First-principles data

Task: estimate the PBE+D3(BJ) result for the (110) surface of zinc-blende AlP (F-43m) (7.8 Å film).
Answer: surface energy 1.18 J/m²

Task: estimate the MACE-MPA-0+D3(BJ) (machine-learned potential) result for the KLaTi₂O₆ (100) surface (I4̄2m) (8.2 Å thick).
Answer: surface energy 1.23 J/m²

Task: estimate the PBEsol result for the OsRuAl₄ (100) surface (C2/m) (12.5 Å thick).
Answer: surface energy 1.96 J/m²

Q: What does MACE-MPA-0 (machine-learned potential) give for the TaMn₂Al (110) surface (Fm3̄m) (8.4 Å thick)?
A: The surface energy is 2.36 J/m².

Task: estimate the EAM (force field) result for the Fe₃CoPdNi (010) surface (Amm2) (7.1 Å thick).
Answer: surface energy 1.72 J/m²

Task: estimate the LDA result for the yttrium dodecaboride (001) surface (Fm3̄m) (7.5 Å thick) (remark: doubtful: it includes the strain energy of another functional's geometry).
Answer: surface energy 3.99 J/m²

Q: What does LDA give for the SiWO₄ (100) surface (Cmmm) (9.5 Å thick) (remark: doubtful: it includes the strain energy of another functional's geometry)?
A: The surface energy is 2.12 J/m².

Task: estimate the PBEsol result for the β-InGaO₃ (100) surface (19.1 Å thick).
Answer: surface energy 0.50 J/m²